KSe₃ (space group C2) was studied in DFT (PBEsol), where its calculated lowest direct band-gap energy E_dir equals 1.343 eV. Within hybrid DFT (HSE06), Ca2ZnNSb (space group P21/m) (+1% biaxial strain in the (100) plane, other dimensions held) is found to have a calculated lowest direct band-gap energy E_dir of 1.458 eV, a strain energy of 1.967 meV atom⁻¹ and a ⟨σ_∥⟩ (tension positive) of 1.244 GPa.